Computed values

orthorhombic Ba2ZnSb2 (Ibam, orthorhombic), hole self-trapping by r²SCAN+rVV10 (remark: no self-trapped carrier was found) => self-trapping energy 0.00 eV